Calculated properties

Compound  Symmetry  System  Theory  Remark  Result
Fe2Ni3Zn  P4/mmm  Pt substituting for Ni (site 2 of 4), 16.7% Pt  LDA  -  DOS near E_F (about ±0.4 eV) 0.796 states/eV per atom; spin polarization around the Fermi energy -33.52 %; net μ_spin per cell 12.68 μB; maximum local spin moment 2.565 μB
orthorhombic ZrTiN2  Pmmn  neutral Ti vacancy (VTi), cell size N_atoms = 32  PBE  -  DOS near E_F (about ±0.4 eV) 0.387 states/eV per atom
orthorhombic Mo3CoB3  Cmcm  -  PBEsol  -  DOS near E_F (about ±0.4 eV) 0.469 states/eV per atom
trigonal ZrTe2  P-3m1  neutral Te self-interstitial (Te_i), cell size N_atoms = 27  PBE+D3(BJ)  -  DOS near E_F (about ±0.4 eV) 0.464 states/eV per atom
orthorhombic AgCuAl  Imm2  neutral Al vacancy (VAl), cell size N_atoms = 27  PBEsol  -  DOS near E_F (about ±0.4 eV) 0.267 states/eV per atom
rhombohedral Zr2CN  R-3m  -  r2SCAN  -  DOS near E_F (about ±0.4 eV) 0.237 states/eV per atom
cubic Pd  Fm-3m  Cu substitutional (CuPd), x_Cu = 12.5%  WC  -  DOS near E_F (about ±0.4 eV) 1.321 states/eV per atom
TaNbC2  P-6m2  O substituting for C (next to 3 Nb and 2 Ta), 25% O  r2SCAN+rVV10  -  DOS near E_F (about ±0.4 eV) 0.494 states/eV per atom
trigonal TaMoSSe3  P3m1  -  rev-vdW-DF2  doubtful  DOS near E_F (about ±0.4 eV) 0.381 states/eV per atom
ullmannite NiSbS  -  neutral antisite Sb on the S sublattice (SbS), cell size N_atoms = 24  PBEsol  -  DOS near E_F (about ±0.4 eV) 0.424 states/eV per atom
orthorhombic TiNbGe2  Cmmm  -  revTPSS  -  DOS near E_F (about ±0.4 eV) 0.569 states/eV per atom
cubic Laves phase YAl2  -  neutral Y vacancy (VY), cell size N_atoms = 48  PBE  doubtful: the average over energy may be far from the value at the Fermi level itself, and can even change the other way  DOS near E_F (about ±0.4 eV) 0.512 states/eV per atom